{"formula": "monoclinic β-Ga2O3 (C2/m) with 8.33% of the Ga atoms replaced by V (3.2×10²¹ cm⁻³)", "case": "periodic dopant array (neutral), site among 6 O, lattice not relaxed for doping (undoped r2SCAN), Cs point group at the site", "xc": "r²SCAN", "remark": "not checked against measurements", "average V nearest-neighbor distance [Å]": 2.020, "shortest V nearest-neighbor distance [Å]": 1.940, "largest distance from V to a nearest neighbor [Å]": 2.090, "V off-centering distance [Å]": 0.02, "total magnetic moment per dopant [Bohr magnetons]": 2, "average nearest-neighbor distance of the replaced atom in the undoped crystal [Å]": 1.998}